At the PBEsol level, LaCoAl6 (P4/mmm) shows a density of states within about 0.2 eV of the Fermi energy of 0.416 states/eV per atom, a polycrystalline shear modulus in the Voigt-Reuss-Hill approximation of 54.99 GPa, a Young's modulus E in the Hill approximation of 137.4 GPa, an elastic stiffness coefficient c11 of 159.4 GPa, an elastic stiffness coefficient c12 of 54.82 GPa and an elastic stiffness coefficient c13 of 58.20 GPa.
At the r²SCAN level, MnFe2Ni (No. 123) (biaxial ε∥ = +1.6%, (001) plane) shows a density of states within about 0.2 eV of the Fermi energy of 0.635 states/eV per atom, an average Fermi velocity of 3.499 10⁵ m/s, a spin polarization ratio near the Fermi energy of -53.46 % and a max. atomic spin moment ms of 3.492 μB.
At the r²SCAN level, Ti4MoSi3 (No. 65) (at 2 GPa) shows a density of states within about 0.2 eV of the Fermi energy of 0.816 states/eV per atom.
At the r2SCAN+SOC level, La2Zn5Sn3 (No. 115) (at the lattice parameters of La2Zn5Ga3) shows a density of states within about 0.2 eV of the Fermi energy of 0.278 states/eV per atom.
At the MGGAC level, TiRh4Zn2Ge (No. 123) shows a density of states within about 0.2 eV of the Fermi energy of 0.289 states/eV per atom.
According to r²SCAN, RhCo (No. 166) has a density of states within about 0.2 eV of the Fermi energy of 1.028 states/eV per atom, an average Fermi velocity of 4.210 10⁵ m/s, a spin polarization ratio near the Fermi energy of -62.70 % and a max. atomic spin moment ms of 2.112 μB.
According to OFR2, A15 V3Ge (Pm-3n) (+1.12% shear strain between [001] and [110]) has a density of states within about 0.2 eV of the Fermi energy of 1.468 states/eV per atom.
At the LAK level, V2MnAl (No. 131) shows a density of states within about 0.2 eV of the Fermi energy of 0.511 states/eV per atom.
According to PBEsol, Co3Pt2Cu (No. 12) (biaxial ε∥ = -1.5%, (001) plane) has a density of states within about 0.2 eV of the Fermi energy of 0.838 states/eV per atom, a spin polarization ratio near the Fermi energy of -60.09 %, a max. atomic spin moment ms of 1.781 μB, a ΔE vs. the undeformed cell of 6.806 meV per atom and a mean biaxial stress (tension positive) of -5.791 GPa.
At the LDA level, rubidium (Rb) (No. 139) shows a density of states within about 0.2 eV of the Fermi energy of 0.889 states/eV per atom, an average Fermi velocity of 7.063 10⁵ m/s and an energy relative to bcc of -0.61 meV per atom.
At the vdW-DF level, Ti2BiSb3 (No. 42) shows a density of states within about 0.2 eV of the Fermi energy of 0.430 states/eV per atom.
At the LDA level, Cd2Sn2STe3 (No. 123) (at the lattice parameters of Pb2Sn2STe3) shows a density of states within about 0.2 eV of the Fermi energy of 0.257 states/eV per atom.
At the PBEsol level, Ni2CuSn4 (No. 166) (biaxial ε∥ = +2%, (0001) plane) shows a density of states within about 0.2 eV of the Fermi energy of 0.364 states/eV per atom, a ΔE vs. the undeformed cell of 7.564 meV per atom and a mean biaxial stress (tension positive) of 3.363 GPa.
According to rev-vdW-DF2, Pd2Cu2Sn (No. 12) (+3% biaxial strain parallel to (001), zero out-of-plane strain) has a density of states within about 0.2 eV of the Fermi energy of 0.413 states/eV per atom.
At the PBEsol+SOC level, Np3Tl (No. 221) shows a density of states within about 0.2 eV of the Fermi energy of 3.146 states/eV per atom, a max. atomic spin moment ms of 3.249 μB and a largest magnitude of the atomic orbital moment μL of 2.471 μB.
At the PBEsol+SOC level, Mn2Cu2N (P4/mmm) shows a density of states within about 0.2 eV of the Fermi energy of 0.685 states/eV per atom, a max. atomic spin moment ms of 3.611 μB and a largest magnitude of the atomic orbital moment μL of 0.015 μB.
According to rVV10, NbMoAl6 (No. 123) (-4.5% [001] uniaxial strain) has a density of states within about 0.2 eV of the Fermi energy of 0.495 states/eV per atom, a ΔE vs. the undeformed cell of 24.03 meV per atom and a uniaxial tensile stress (negative in compression) of -11.23 GPa.
According to optB88-vdW, body-centered cubic niobium metal (biaxial ε∥ = -0.8%, (110) plane) has a density of states within about 0.2 eV of the Fermi energy of 1.611 states/eV per atom, an average Fermi velocity of 5.380 10⁵ m/s, a ΔE vs. the undeformed cell of 0.843 meV per atom and a mean biaxial stress (tension positive) of -1.026 GPa.
According to PBEsol, PtNiCu2Al6 (No. 156) has a density of states within about 0.2 eV of the Fermi energy of 0.195 states/eV per atom.
According to PBEsol, IrRh2CoAl4 (R-3m) has a density of states within about 0.2 eV of the Fermi energy of 0.395 states/eV per atom.
At the r²SCAN level, La2Au4Zn2AlGa (No. 21) (under +3.6% shear between [100] and [010]) (remark: doubtful: the k-mesh, or the interpolation on it, may be too coarse) shows a density of states within about 0.2 eV of the Fermi energy of 0.607 states/eV per atom.
At the r²SCAN level, Ti5TaSb2 (No. 115) (-2% [001] uniaxial strain) (remark: doubtful: the average over energy may be far from the value at the Fermi level itself, and can even change the other way) shows a density of states within about 0.2 eV of the Fermi energy of 1.459 states/eV per atom.
According to optB88-vdW, IrGe (Pnma) has a density of states within about 0.2 eV of the Fermi energy of 0.535 states/eV per atom.
According to OFR2, Hf2Fe7 (No. 12) has a density of states within about 0.2 eV of the Fermi energy of 0.715 states/eV per atom, a spin polarization ratio near the Fermi energy of -11.87 % and a max. atomic spin moment ms of 2.275 μB.
At the HSE06 level, Sc3Au2Ag (No. 123) shows a density of states within about 0.2 eV of the Fermi energy of 0.482 states/eV per atom.
At the vdW-DF-cx level, SrPd2In (No. 51) (biaxial ε∥ = +2%, (001) plane) shows a density of states within about 0.2 eV of the Fermi energy of 0.409 states/eV per atom.
According to PBEsol, TiGa2 (Cmmm) (-1.2% uniaxial strain along [010]) has a density of states within about 0.2 eV of the Fermi energy of 0.386 states/eV per atom, a ΔE vs. the undeformed cell of 1.409 meV per atom and a uniaxial tensile stress (negative in compression) of -2.074 GPa.
According to r²SCAN, Zn4HgO5 (No. 12) has a density of states within about 0.2 eV of the Fermi energy of 0.060 states/eV per atom.
At the WC level, Mg2ZnAl (No. 99) shows a density of states within about 0.2 eV of the Fermi energy of 0.399 states/eV per atom and an average Fermi velocity of 8.692 10⁵ m/s.
According to LDA, Ca5In4Sn (P4/mmm) has a density of states within about 0.2 eV of the Fermi energy of 0.495 states/eV per atom.
At the AM05 level, RuCu3Al (No. 107) (at the lattice parameters of CoCu3Al) shows a density of states within about 0.2 eV of the Fermi energy of 0.684 states/eV per atom.
According to BEEF-vdW, Ta4Pd3Au (No. 6) has a density of states within about 0.2 eV of the Fermi energy of 0.711 states/eV per atom.